Relaxed structures from a DFT study of a free-standing (001) film of 6 cation layers cut from polar orthorhombic (Pca21) ZrO2; polar axis c, 1×2 cell, with 2 × (OH⁻ added on the positive face and H⁺ added on the negative face), doped with 1 Ta for Zr and 1 N for O per 53 Å² cell

They can include metastable forms, forms that only their symmetry keeps from distorting, and reference structures, such as a clean host or a free molecule. Many lattices were held, and may come from another functional. Learned potentials proposed many of the starting structures, and made any amorphous part.

A film (4 H, 1 N, 49 O, 1 Ta and 23 Zr atoms), relaxed in r2SCAN+rVV10:
78
Lattice="5.0622 0 0 0 10.5463 0 0 0 30.6" pbc="T T F"
H 1.569 1.943 6.977
O 2.184 1.298 7.36
O 2.741 4.175 7.421
H 3.499 4.799 7.383
O 4.708 6.019 8.055
O 0.626 8.656 8.139
O 0.308 3.229 8.271
O 4.433 0.589 8.649
Zr 3.581 2.458 8.67
Zr 1.208 4.937 8.72
Zr 1.204 10.489 8.75
Zr 4.103 7.746 8.869
O 2.406 6.533 9.725
O 2.81 9.214 9.743
O 2.217 1.319 9.984
O 2.716 3.868 9.974
O 0.423 4.651 10.66
O 4.761 7.248 10.662
O 0.488 9.866 10.713
O 4.573 2.1 10.788
Zr 3.76 0.235 11.107
Zr 1.543 8.101 11.138
Zr 3.67 5.38 11.195
Zr 1.339 2.791 11.287
O 2.389 6.647 12.389
O 2.864 9.274 12.377
O 2.359 1.353 12.479
O 2.755 4.024 12.497
O 4.729 0.639 13.092
O 4.709 5.896 13.071
O 0.53 8.517 13.091
O 0.45 3.291 13.199
Zr 3.748 2.421 13.728
Zr 3.825 7.722 13.686
Zr 1.409 10.344 13.689
Zr 1.379 5.105 13.767
O 2.385 1.204 15.003
O 2.796 3.85 15.021
O 2.431 6.489 14.958
O 2.844 9.124 15
O 4.8 7.162 15.518
O 4.736 1.932 15.592
O 0.456 9.853 15.559
O 0.46 4.595 15.694
Zr 3.786 0.137 16.247
Zr 1.428 8.039 16.204
Zr 1.406 2.766 16.256
Zr 3.75 5.441 16.271
O 2.407 1.39 17.528
O 2.794 4.012 17.546
O 2.396 6.669 17.511
O 2.815 9.312 17.681
O 0.394 8.531 17.913
O 4.81 0.747 18.033
O 0.408 3.306 18.179
O 4.719 6.011 18.198
Zr 1.381 5.115 18.744
Zr 3.743 2.423 18.774
Zr 1.34 10.317 18.776
Zr 3.823 7.796 18.929
O 2.703 3.823 20.027
O 2.336 6.42 20.024
O 4.909 9.478 20.021
O 2.41 1.169 20.065
O 2.416 9.115 20.457
O 4.823 1.659 20.849
O 4.699 7.051 20.836
O 0.202 4.388 20.859
Zr 1.514 2.785 21.348
Zr 3.838 0.035 21.371
Zr 3.463 5.318 21.38
Ta 1.072 8.114 21.505
O 2.144 7.056 22.515
O 0.149 9.42 22.536
O 2.568 4 22.554
N 2.299 1.079 22.764
H 1.585 0.405 23.056
H 2.65 1.501 23.623

A film (4 H, 1 N, 49 O, 1 Ta and 23 Zr atoms), relaxed in r2SCAN+rVV10:
78
Lattice="5.0622 0 0 0 10.5463 0 0 0 30.6" pbc="T T F"
H 1.552 1.977 7.025
O 2.165 1.333 7.41
H 3.479 4.833 7.44
O 2.722 4.209 7.477
O 4.689 6.055 8.117
O 0.612 8.691 8.195
O 0.29 3.266 8.332
O 4.416 0.624 8.694
Zr 3.562 2.492 8.723
Zr 1.191 4.972 8.78
Zr 1.186 10.527 8.803
Zr 4.088 7.785 8.928
O 2.389 6.571 9.788
O 2.793 9.251 9.804
O 2.201 1.354 10.034
O 2.7 3.904 10.03
O 0.406 4.686 10.72
O 4.745 7.284 10.72
O 4.556 2.129 10.846
O 0.469 9.902 10.767
Zr 3.739 0.266 11.166
Zr 1.526 8.139 11.199
Zr 1.322 2.824 11.341
Zr 3.653 5.42 11.253
O 2.843 9.307 12.44
O 2.34 1.384 12.527
O 2.371 6.683 12.455
O 2.742 4.058 12.551
O 4.691 5.933 13.134
O 0.505 8.552 13.15
O 4.71 0.67 13.156
O 0.439 3.322 13.256
Zr 3.729 2.459 13.777
Zr 1.366 5.142 13.823
Zr 3.808 7.753 13.754
Zr 1.39 10.376 13.75
O 2.368 1.238 15.038
O 2.41 6.524 15.035
O 2.782 3.89 15.076
O 2.824 9.153 15.065
O 4.71 1.967 15.646
O 4.785 7.209 15.596
O 0.448 9.883 15.639
O 0.431 4.633 15.723
Zr 3.765 0.166 16.292
Zr 1.38 2.812 16.286
Zr 3.74 5.486 16.343
Zr 1.419 8.068 16.296
O 2.387 1.424 17.535
O 2.772 4.059 17.607
O 2.414 6.726 17.604
O 2.816 9.347 17.746
O 0.398 8.561 18.036
O 4.798 0.777 18.083
O 0.407 3.333 18.195
O 4.736 6.034 18.257
Zr 3.722 2.476 18.747
Zr 1.335 10.363 18.821
Zr 1.357 5.117 18.88
Zr 3.804 7.808 19.01
O 2.477 1.211 20.028
O 2.745 3.784 20.095
O 2.424 6.396 20.1
O 4.959 9.618 20.165
O 2.485 9.223 20.575
O 0.289 4.402 20.833
O 4.753 7.088 20.881
O 4.856 1.651 21.045
Zr 3.554 5.297 21.391
Ta 3.715 0.168 21.468
Zr 1.613 2.715 21.461
Zr 0.918 8.379 21.636
O 2.437 1.025 22.532
O 2.589 4.027 22.606
O 4.687 9.558 22.67
N 2.393 7.057 22.801
H 3.08 7.679 23.237
H 2.018 6.507 23.575

A film (4 H, 1 N, 49 O, 1 Ta and 23 Zr atoms), relaxed in r2SCAN+rVV10:
78
Lattice="5.0622 0 0 0 10.5463 0 0 0 30.5" pbc="T T F"
H 1.593 1.984 6.975
O 2.207 1.339 7.358
O 2.763 4.213 7.427
H 3.521 4.837 7.388
O 4.732 6.056 8.052
O 0.653 8.691 8.143
O 0.33 3.267 8.273
O 4.456 0.626 8.639
Zr 3.602 2.493 8.671
Zr 1.228 4.971 8.724
Zr 1.227 10.529 8.747
Zr 4.13 7.781 8.871
O 2.431 6.567 9.738
O 2.837 9.25 9.746
O 2.241 1.355 9.983
O 2.737 3.904 9.98
O 0.439 4.687 10.665
O 4.789 7.278 10.662
O 0.515 9.905 10.706
O 4.599 2.131 10.786
Zr 3.783 0.269 11.105
Zr 1.569 8.138 11.138
Zr 3.688 5.416 11.204
Zr 1.362 2.829 11.294
O 2.417 6.69 12.412
O 2.891 9.309 12.387
O 2.382 1.388 12.48
O 2.773 4.066 12.503
O 0.537 8.554 13.05
O 4.752 0.667 13.085
O 4.727 5.934 13.098
O 0.468 3.337 13.198
Zr 3.777 2.445 13.741
Zr 3.868 7.755 13.694
Zr 1.424 10.37 13.676
Zr 1.407 5.149 13.787
O 2.404 1.198 14.999
O 2.807 3.885 15.014
O 2.459 6.571 15.009
O 2.791 9.092 14.995
O 0.464 9.798 15.54
O 4.761 1.948 15.576
O 4.921 7.217 15.557
O 0.458 4.629 15.674
Zr 1.418 2.79 16.24
Zr 3.773 0.118 16.276
Zr 3.767 5.465 16.291
Ta 1.484 8.125 16.269
O 2.424 1.438 17.512
O 2.779 4.062 17.529
O 2.273 6.689 17.472
N 2.742 9.28 17.587
O 0.351 8.534 17.838
O 4.813 0.754 18.016
O 0.403 3.336 18.119
O 4.633 6.024 18.199
Zr 1.32 5.14 18.738
Zr 3.767 2.44 18.752
Zr 1.389 10.344 18.752
Zr 3.745 7.858 18.911
O 2.395 1.235 20.036
O 2.693 3.846 19.98
O 2.281 6.456 20.019
O 4.974 9.483 20.027
O 2.473 9.173 20.418
O 0.224 4.41 20.743
O 4.827 1.716 20.759
O 4.621 7.06 20.834
Zr 3.824 0.067 21.324
Zr 1.517 2.796 21.285
Zr 3.474 5.323 21.278
Zr 0.969 8.229 21.498
O 2.542 4.04 22.512
O 2.356 1.135 22.574
O 2.267 6.923 22.609
O 4.963 9.502 22.587
H 2.422 1.26 23.525
H 2.109 6.594 23.498

A film (4 H, 1 N, 49 O, 1 Ta and 23 Zr atoms), relaxed in r2SCAN+rVV10:
78
Lattice="5.0622 0 0 0 10.5463 0 0 0 30.6" pbc="T T F"
H 1.617 1.969 7.004
O 2.234 1.323 7.381
O 2.793 4.195 7.445
H 3.551 4.819 7.405
O 4.763 6.043 8.072
O 0.693 8.671 8.177
O 0.36 3.25 8.29
O 4.485 0.606 8.651
Zr 3.633 2.476 8.69
Zr 1.259 4.956 8.742
Zr 1.256 10.516 8.774
Zr 4.158 7.767 8.89
O 2.462 6.552 9.748
O 2.871 9.237 9.784
O 2.274 1.339 10.007
O 2.767 3.887 9.998
O 0.47 4.67 10.679
O 4.819 7.266 10.68
O 0.544 9.897 10.733
O 4.63 2.112 10.803
Zr 3.811 0.254 11.137
Zr 3.718 5.402 11.218
Zr 1.593 8.127 11.159
Zr 1.392 2.813 11.312
O 2.447 6.678 12.412
O 2.922 9.295 12.432
O 2.411 1.376 12.505
O 2.803 4.052 12.523
O 4.786 0.656 13.112
O 4.761 5.925 13.1
O 0.571 8.543 13.079
O 0.494 3.318 13.213
Zr 3.885 7.743 13.698
Zr 1.447 10.355 13.721
Zr 3.8 2.442 13.754
Zr 1.427 5.127 13.807
O 2.46 1.185 15.023
O 2.842 3.86 15.039
O 2.522 6.527 14.974
O 2.848 9.05 15.09
O 5.004 7.188 15.534
O 4.806 1.938 15.598
O 0.51 9.837 15.568
O 0.513 4.617 15.707
Zr 3.851 0.146 16.275
Zr 1.46 2.79 16.281
Zr 3.785 5.466 16.319
Ta 1.505 8.028 16.291
O 2.473 1.43 17.539
N 2.403 6.767 17.508
O 2.861 4.038 17.553
O 2.799 9.362 17.649
O 0.379 8.568 17.829
O 4.851 0.762 18.038
O 0.47 3.338 18.18
O 4.732 6.003 18.233
Zr 1.446 5.184 18.726
Zr 3.818 2.455 18.797
Zr 1.407 10.376 18.79
Zr 3.789 7.768 18.924
O 2.726 3.85 20.027
O 5.04 9.495 20.044
O 2.422 1.222 20.057
O 2.308 6.44 20.109
O 2.523 9.152 20.396
O 4.86 1.683 20.765
O 4.666 7.038 20.803
O 0.228 4.366 20.92
Zr 3.859 0.035 21.341
Zr 1.539 2.79 21.331
Zr 3.51 5.29 21.37
Zr 1.019 8.199 21.483
O 2.385 1.097 22.593
O 2.581 3.994 22.576
O 4.992 9.448 22.592
O 2.322 6.942 22.652
H 2.463 1.223 23.543
H 2.251 6.778 23.596

A film (4 H, 1 N, 49 O, 1 Ta and 23 Zr atoms), relaxed in r2SCAN+rVV10:
78
Lattice="5.0622 0 0 0 10.5463 0 0 0 30.6" pbc="T T F"
H 1.552 1.965 7.015
O 2.159 1.325 7.414
H 3.461 4.826 7.447
O 2.703 4.202 7.484
O 4.675 6.039 8.114
O 0.573 8.693 8.185
O 0.276 3.252 8.358
O 4.403 0.632 8.737
Zr 3.54 2.49 8.734
Zr 1.174 4.963 8.793
Zr 1.172 10.518 8.807
Zr 4.063 7.767 8.924
O 2.368 6.56 9.79
O 2.773 9.242 9.787
O 2.185 1.351 10.04
O 2.691 3.899 10.039
O 0.396 4.679 10.739
O 4.725 7.27 10.716
O 0.46 9.896 10.761
O 4.537 2.129 10.906
Zr 3.734 0.258 11.165
Zr 1.502 8.128 11.192
Zr 3.644 5.41 11.27
Zr 1.319 2.814 11.358
O 2.836 9.291 12.415
O 2.324 1.358 12.534
O 2.35 6.676 12.463
O 2.728 4.045 12.555
O 0.476 8.554 13.1
O 4.685 0.636 13.205
O 4.669 5.908 13.162
O 0.445 3.315 13.286
Zr 3.781 7.789 13.745
Zr 3.736 2.429 13.769
Zr 1.356 5.146 13.822
Zr 1.416 10.327 13.764
O 2.341 1.248 15.047
O 2.794 3.884 15.068
O 2.433 6.519 15.058
N 2.761 9.083 15.108
O 4.939 7.199 15.572
O 4.707 1.946 15.661
O 0.438 9.815 15.682
O 0.447 4.624 15.752
Zr 3.729 0.138 16.265
Zr 1.388 2.79 16.274
Zr 3.747 5.452 16.315
Ta 1.449 8.091 16.251
O 2.358 6.766 17.528
O 2.372 1.407 17.563
O 2.766 4.065 17.579
O 2.791 9.323 17.731
O 0.41 8.538 17.941
O 4.763 0.735 18.106
O 0.394 3.326 18.208
O 4.666 6.024 18.244
Zr 3.743 2.426 18.79
Zr 1.335 5.136 18.781
Zr 1.341 10.358 18.804
Zr 3.8 7.822 18.98
O 2.694 3.833 20.038
O 2.363 1.225 20.094
O 2.305 6.434 20.064
O 4.971 9.503 20.102
O 2.468 9.166 20.47
O 4.799 1.722 20.832
O 0.228 4.42 20.82
O 4.635 7.063 20.85
Zr 1.499 2.796 21.339
Zr 3.475 5.305 21.336
Zr 3.799 0.071 21.388
Zr 0.967 8.243 21.555
O 2.327 1.131 22.636
O 2.539 4.031 22.569
O 4.941 9.491 22.649
O 2.27 6.926 22.652
H 2.122 6.61 23.548
H 2.398 1.266 23.585

A film (4 H, 1 N, 49 O, 1 Ta and 23 Zr atoms), relaxed in r2SCAN+rVV10:
78
Lattice="5.0622 0 0 0 10.5463 0 0 0 31.1" pbc="T T F"
H 2.162 4.377 6.984
N 2.528 4.518 7.921
H 3.342 5.133 7.871
O 2.165 1.328 7.963
O 0.23 9.032 8.367
O 0.116 3.56 8.824
O 4.889 6.293 8.843
Zr 3.293 2.527 9.062
Zr 1.159 0.078 9.164
Ta 1.077 5.028 9.389
O 4.493 0.993 9.553
Zr 4.153 8.089 9.641
O 2.637 9.365 10.208
O 2.367 6.651 10.316
O 2.644 3.992 10.453
O 2.126 1.452 10.566
O 0.206 9.628 11.004
O 0.432 4.73 11.252
O 4.719 7.257 11.403
Zr 3.743 0.386 11.641
Zr 3.63 5.462 11.754
Zr 1.525 8.148 11.769
O 4.506 2.262 11.852
Zr 1.356 2.873 11.944
O 2.856 9.347 12.869
O 2.322 1.367 13.049
O 2.766 4.085 13.043
O 2.392 6.679 12.993
O 4.737 0.569 13.715
O 4.723 5.892 13.681
O 0.58 8.567 13.664
O 0.581 3.33 13.922
Zr 3.844 2.44 14.229
Zr 3.883 7.744 14.244
Zr 1.468 10.389 14.308
Zr 1.426 5.175 14.397
O 2.484 1.256 15.549
O 2.923 9.156 15.539
O 2.917 3.897 15.564
O 2.517 6.543 15.554
O 4.832 1.958 16.146
O 4.895 7.201 16.062
O 0.565 9.886 16.183
O 0.584 4.663 16.331
Zr 3.871 0.181 16.794
Zr 1.511 2.804 16.792
Zr 3.837 5.466 16.847
Zr 1.515 8.069 16.799
O 2.493 1.413 18.07
O 2.887 4.035 18.1
O 2.488 6.698 18.103
O 2.902 9.333 18.211
O 0.478 8.537 18.523
O 4.879 0.746 18.603
O 0.509 3.313 18.732
O 4.79 6.019 18.769
Zr 3.851 2.44 19.326
Zr 1.452 5.133 19.305
Zr 1.453 10.352 19.317
Zr 3.882 7.812 19.512
O 2.455 1.222 20.609
O 2.794 3.835 20.569
O 2.387 6.426 20.625
O 0.028 9.545 20.649
O 2.578 9.158 20.969
O 4.882 1.734 21.358
O 0.317 4.416 21.358
O 4.73 7.072 21.372
Zr 3.897 0.073 21.916
Zr 1.59 2.797 21.864
Zr 3.57 5.307 21.881
Zr 1.063 8.25 22.075
O 2.628 4.027 23.099
O 2.405 1.126 23.157
O 2.373 6.954 23.189
O 5.024 9.481 23.182
H 2.467 1.255 24.107
H 2.275 6.721 24.116

A film (4 H, 1 N, 49 O, 1 Ta and 23 Zr atoms), relaxed in r2SCAN+rVV10:
78
Lattice="5.0622 0 0 0 10.5463 0 0 0 31" pbc="T T F"
H 1.795 1.667 7.008
H 2.973 0.546 7.229
N 2.306 1.142 7.714
O 2.46 3.831 7.95
O 0.278 8.866 8.411
O 4.794 6.076 8.47
O 5.061 3.232 8.873
Ta 3.344 2.557 9.076
Zr 1.181 4.893 9.137
Zr 1.057 10.486 9.249
Zr 4.001 7.692 9.273
O 4.336 0.784 9.357
O 2.352 6.514 10.136
O 2.662 9.22 10.109
O 2.108 1.451 10.377
O 2.712 3.87 10.428
O 0.409 4.666 11.112
O 4.709 7.284 11.074
O 0.422 9.887 11.196
Zr 3.688 0.283 11.547
O 4.461 2.156 11.65
Zr 1.498 8.101 11.605
Zr 3.663 5.399 11.656
Zr 1.277 2.837 11.808
O 2.38 6.663 12.831
O 2.839 9.277 12.776
O 2.257 1.319 12.904
O 2.72 4.049 12.937
O 4.701 5.902 13.496
O 0.525 8.502 13.531
O 4.636 0.551 13.668
O 0.486 3.306 13.762
Zr 3.753 2.403 14.119
Zr 3.813 7.737 14.134
Zr 1.379 5.137 14.25
Zr 1.384 10.341 14.15
O 2.373 1.232 15.418
O 2.829 3.871 15.444
O 2.444 6.512 15.413
O 2.833 9.136 15.42
O 4.811 7.175 15.947
O 4.726 1.957 16.044
O 0.475 9.855 16.044
O 0.494 4.638 16.17
Zr 3.786 0.164 16.656
Zr 1.42 2.783 16.67
Zr 3.758 5.441 16.725
Zr 1.431 8.048 16.672
O 2.408 1.391 17.943
O 2.797 4.016 17.975
O 2.407 6.678 17.973
O 2.825 9.313 18.083
O 0.402 8.518 18.398
O 4.799 0.725 18.472
O 0.423 3.302 18.603
O 4.711 5.999 18.64
Zr 3.768 2.415 19.194
Zr 1.373 5.117 19.187
Zr 1.373 10.331 19.188
Zr 3.802 7.795 19.383
O 2.721 3.818 20.442
O 2.375 1.206 20.482
O 2.315 6.41 20.498
O 5.009 9.53 20.522
O 2.498 9.143 20.843
O 4.803 1.72 21.229
O 0.245 4.404 21.231
O 4.655 7.057 21.244
Zr 1.514 2.782 21.735
Zr 3.817 0.06 21.789
Zr 3.496 5.29 21.754
Zr 0.982 8.24 21.95
O 2.325 1.113 23.03
O 2.555 4.011 22.972
O 2.293 6.941 23.061
O 4.945 9.471 23.057
H 2.395 1.251 23.979
H 2.207 6.719 23.992

A film (4 H, 1 N, 49 O, 1 Ta and 23 Zr atoms), relaxed in r2SCAN+rVV10:
78
Lattice="5.0622 0 0 0 10.5463 0 0 0 31.2" pbc="T T F"
H 2.041 3.858 6.981
H 3.255 4.798 7.605
N 2.471 4.193 7.838
O 2.143 1.128 8.115
O 4.548 6.18 8.78
O 0.174 8.824 8.817
O 0.043 3.351 8.922
Zr 3.273 2.44 9.162
Zr 1.155 0.032 9.42
Zr 1.026 4.932 9.359
O 4.447 0.841 9.724
Ta 3.982 7.753 9.667
O 2.727 9.212 10.268
O 2.332 6.642 10.37
O 2.615 3.942 10.53
O 2.126 1.417 10.689
O 4.692 7.331 11.329
O 0.365 4.711 11.357
O 0.488 9.902 11.492
Zr 3.779 0.354 11.808
Zr 3.592 5.37 11.858
Zr 1.529 8.174 11.87
O 4.47 2.24 12.002
Zr 1.312 2.859 12.031
O 2.897 9.293 12.983
O 2.715 4.067 13.142
O 2.385 6.673 13.055
O 2.282 1.354 13.166
O 4.697 5.91 13.709
O 0.569 8.508 13.79
O 4.663 0.562 13.932
O 0.533 3.33 14.032
Zr 3.793 2.43 14.357
Zr 3.84 7.739 14.364
Zr 1.421 10.37 14.39
Zr 1.369 5.174 14.489
O 2.472 6.535 15.642
O 2.867 9.154 15.643
O 2.406 1.25 15.66
O 2.862 3.901 15.662
O 4.844 7.182 16.166
O 4.753 1.978 16.291
O 0.514 9.878 16.285
O 0.527 4.664 16.416
Zr 3.818 0.179 16.89
Zr 1.454 2.801 16.895
Zr 1.461 8.067 16.9
Zr 3.779 5.454 16.956
O 2.432 1.405 18.176
O 2.824 4.028 18.201
O 2.432 6.691 18.2
O 2.851 9.326 18.31
O 0.426 8.529 18.624
O 4.821 0.735 18.71
O 0.451 3.312 18.834
O 4.732 6.011 18.873
Zr 3.796 2.429 19.424
Zr 1.394 5.128 19.415
Zr 1.4 10.345 19.418
Zr 3.828 7.808 19.613
O 2.402 1.217 20.713
O 2.745 3.83 20.669
O 2.337 6.423 20.726
O 5.036 9.539 20.751
O 2.525 9.154 21.07
O 4.831 1.731 21.461
O 0.27 4.415 21.458
O 4.678 7.067 21.473
Zr 3.845 0.07 22.018
Zr 1.541 2.792 21.966
Zr 3.52 5.301 21.98
Zr 1.009 8.247 22.176
O 2.582 4.021 23.2
O 2.356 1.124 23.261
O 2.319 6.949 23.288
O 4.972 9.478 23.285
H 2.43 1.267 24.209
H 2.234 6.727 24.219

A film (4 H, 1 N, 49 O, 1 Ta and 23 Zr atoms), relaxed in r2SCAN+rVV10:
78
Lattice="5.0622 0 0 0 10.5463 0 0 0 30.9" pbc="T T F"
H 2.762 0.432 7.04
H 1.526 1.51 7.018
N 2.136 0.972 7.63
O 2.558 4.02 7.775
O 4.801 6.144 8.356
O 0.553 8.822 8.503
O 0.207 3.246 8.831
Zr 3.423 2.611 8.908
O 4.506 0.707 9.022
Zr 1.249 4.922 8.968
Zr 4.035 7.707 9.186
Ta 1.096 10.499 9.207
O 2.389 6.597 10.044
O 2.731 9.313 10.031
O 2.129 1.37 10.257
O 2.686 3.932 10.323
O 4.709 7.331 10.995
O 0.411 4.739 11.053
O 0.459 9.949 11.074
O 4.471 2.135 11.331
Zr 3.669 0.298 11.473
Zr 3.658 5.41 11.548
Zr 1.51 8.116 11.488
Zr 1.253 2.874 11.607
O 2.353 6.686 12.725
O 2.811 9.301 12.694
O 2.251 1.369 12.783
O 2.711 4.053 12.826
O 4.658 5.928 13.43
O 0.485 8.539 13.408
O 4.618 0.611 13.501
O 0.424 3.319 13.567
Zr 3.701 2.447 14.023
Zr 3.783 7.755 14.035
Zr 1.348 10.374 14.029
Zr 1.344 5.135 14.105
O 2.332 1.245 15.311
O 2.766 3.883 15.337
O 2.384 6.523 15.301
O 2.788 9.158 15.317
O 4.685 1.973 15.922
O 4.75 7.207 15.862
O 0.421 9.878 15.909
O 0.429 4.639 16.027
Zr 3.741 0.177 16.55
Zr 1.369 2.801 16.569
Zr 3.712 5.463 16.605
Zr 1.387 8.069 16.557
O 2.367 1.413 17.836
O 2.75 4.041 17.864
O 2.359 6.702 17.864
O 2.778 9.336 17.975
O 0.354 8.549 18.281
O 4.76 0.752 18.358
O 0.376 3.328 18.488
O 4.668 6.021 18.524
Zr 3.723 2.441 19.084
Zr 1.33 5.143 19.077
Zr 1.329 10.355 19.081
Zr 3.76 7.815 19.267
O 2.674 3.84 20.332
O 2.335 1.228 20.372
O 2.269 6.433 20.39
O 4.967 9.55 20.411
O 2.455 9.163 20.732
O 4.763 1.738 21.118
O 0.198 4.422 21.123
O 4.612 7.075 21.127
Zr 1.471 2.801 21.628
Zr 3.451 5.311 21.645
Zr 3.775 0.078 21.679
Zr 0.941 8.255 21.835
O 2.283 1.131 22.92
O 2.51 4.03 22.863
O 4.903 9.485 22.945
O 2.253 6.958 22.951
H 2.35 1.265 23.869
H 2.163 6.736 23.882

A film (4 H, 1 N, 49 O, 1 Ta and 23 Zr atoms), relaxed in r2SCAN+rVV10:
78
Lattice="5.0622 0 0 0 10.5463 0 0 0 31.1" pbc="T T F"
H 2.029 0.989 6.999
H 3.358 4.801 7.847
O 2.589 4.201 7.903
N 2.108 0.99 8.011
O 4.661 6.134 8.555
O 0.453 8.893 8.707
O 0.088 3.319 8.836
Zr 3.361 2.465 9.117
Zr 1.08 4.945 9.25
Zr 3.987 7.784 9.425
Ta 1.172 10.536 9.386
O 4.527 0.786 9.541
O 2.704 9.309 10.242
O 2.333 6.6 10.257
O 2.135 1.365 10.547
O 2.63 3.895 10.473
O 0.362 4.702 11.214
O 4.687 7.316 11.193
O 0.482 9.918 11.382
Zr 3.747 0.302 11.717
O 4.463 2.202 11.741
Zr 3.604 5.408 11.735
Zr 1.49 8.133 11.732
Zr 1.289 2.854 11.901
O 2.359 6.673 12.945
O 2.855 9.283 12.907
O 2.27 1.356 13.039
O 2.704 4.071 13.031
O 4.679 5.912 13.597
O 0.528 8.51 13.667
O 4.643 0.583 13.782
O 0.482 3.325 13.858
Zr 3.748 2.439 14.243
Zr 3.807 7.738 14.248
Zr 1.392 10.358 14.263
Zr 1.353 5.161 14.355
O 2.371 1.243 15.538
O 2.816 3.887 15.55
O 2.435 6.524 15.527
O 2.832 9.149 15.538
O 4.805 7.181 16.061
O 4.719 1.974 16.16
O 0.472 9.872 16.154
O 0.481 4.646 16.276
Zr 3.782 0.173 16.771
Zr 1.414 2.794 16.783
Zr 3.749 5.452 16.838
Zr 1.425 8.062 16.781
O 2.402 1.402 18.057
O 2.79 4.026 18.085
O 2.399 6.69 18.086
O 2.819 9.324 18.196
O 0.393 8.53 18.505
O 4.793 0.736 18.586
O 0.417 3.313 18.715
O 4.704 6.008 18.753
Zr 3.762 2.426 19.305
Zr 1.366 5.128 19.3
Zr 1.369 10.342 19.3
Zr 3.797 7.805 19.495
O 2.373 1.214 20.593
O 2.715 3.827 20.554
O 2.308 6.419 20.612
O 5.007 9.536 20.633
O 2.495 9.149 20.952
O 4.8 1.727 21.343
O 0.24 4.411 21.345
O 4.649 7.063 21.355
Zr 1.51 2.788 21.849
Zr 3.815 0.066 21.899
Zr 3.49 5.298 21.868
Zr 0.98 8.243 22.059
O 2.318 1.113 23.139
O 2.551 4.016 23.085
O 2.289 6.943 23.173
O 4.942 9.474 23.167
H 2.372 1.233 24.091
H 2.194 6.711 24.101
